First-principles data

With r2SCAN+SOC, we obtain for NbWVC3 in Cm a N(E) within ~0.2 eV of EF of 0.572 states/eV per atom.

With PBEsol, we obtain for PdCuSc2 in Fm-3m a N(E) within ~0.2 eV of EF of 0.716 states/eV per atom, an average Fermi velocity of 4.979 10⁵ m/s, a GH of 39.86 GPa, a Hill Young's modulus EH of 106.8 GPa, an elastic constant C11 of 150.4 GPa and an elastic constant C12 of 91.82 GPa.

With HSE06, we obtain for CdZrZnSn in Pmmm a N(E) within ~0.2 eV of EF of 0.260 states/eV per atom and an average Fermi velocity of 8.098 10⁵ m/s.

Calculations on In4PAsBi2 in P-42m (using the In4PAsSb2 cell parameters) with LDA yield a N(E) within ~0.2 eV of EF of 0.051 states/eV per atom.

With HSE06, we obtain for CaZrBi2 in R-3m (-2.4% uniaxial strain along [1-100]) a N(E) within ~0.2 eV of EF of 0.192 states/eV per atom, an average Fermi velocity of 6.503 10⁵ m/s, an energy relative to the unstrained structure of 3.040 meV per atom and a uniaxial stress (+ tensile, − compressive) of -1.373 GPa.

Calculations on hexagonal tungsten monocarbide in P-6m2 (+3% (11-20) biaxial strain, out-of-plane dimension fixed) with HSE06 yield a N(E) within ~0.2 eV of EF of 0.083 states/eV per atom, an energy relative to the unstrained structure of 59.17 meV per atom and a mean biaxial stress (tension positive) of 28.74 GPa.

Calculations on CaMgLaAg in F-43m with r2SCAN+rVV10 yield a N(E) within ~0.2 eV of EF of 0.760 states/eV per atom and an average Fermi velocity of 3.736 10⁵ m/s.

With SOGGA, we obtain for Ta2Ti3Mn in R-3m a N(E) within ~0.2 eV of EF of 0.844 states/eV per atom.

Calculations on TiTaMo6 in Amm2 with LDA (VWN) yield a N(E) within ~0.2 eV of EF of 0.537 states/eV per atom.

Calculations on LaPd2Ga in P63/mmc with r2SCAN+D3(BJ)-ATM yield a N(E) within ~0.2 eV of EF of 0.493 states/eV per atom.

With r2SCAN+rVV10, we obtain for Ni3In2Bi in P6/mmm a N(E) within ~0.2 eV of EF of 0.643 states/eV per atom.

With HSE06, we obtain for GeSc2STe3 in R3m (biaxial ε∥ = +0.5%, (0001) plane) a N(E) within ~0.2 eV of EF of 0.208 states/eV per atom.

Calculations on PdPtGeSi in Pmc21 with LDA yield a N(E) within ~0.2 eV of EF of 0.254 states/eV per atom.

With v2-sregTM, we obtain for SrAgGaN in P4/nmm a N(E) within ~0.2 eV of EF of 0.258 states/eV per atom.

Calculations on Ni2Al3 in I4/mmm with LDA yield a N(E) within ~0.2 eV of EF of 0.265 states/eV per atom.

Calculations on Hf3Si2 in P4/mbm (-3% biaxial strain in the (110) plane) with r2SCAN yield a N(E) within ~0.2 eV of EF of 0.622 states/eV per atom, an energy relative to the unstrained structure of 30.26 meV per atom and a mean biaxial stress (tension positive) of -9.327 GPa.